DFT results

According to r²SCAN+rVV10 with HSE06 band edges, C2/m In2Si2O7(110) on P42/mnm GeO2(100) has a valence band step from GeO2 to In2Si2O7 of 1.31 eV and a conduction band step from GeO2 to In2Si2O7 of 2.34 eV.